[HISS] CoB (cobalt monoboride) (space group I41/amd, no. 141): theoretical electronic band gap = 0.00 eV; vs observed: CoB (Pnma): band gap = 0 eV (a metal, no gap)
[r2SCAN] Ir3Si4 (space group C2/m, no. 12): enthalpy of formation = -0.50 eV atom⁻¹
[HSE06] ZnBeSe2 (space group Pm, no. 6): V/N = 19.9 Å³ per atom
[r2SCAN+D3(BJ)] CdAs2 (cadmium diarsenide) (space group I4122, no. 98), +2% (110) biaxial strain: median of the optical transition energies = 3.247 eV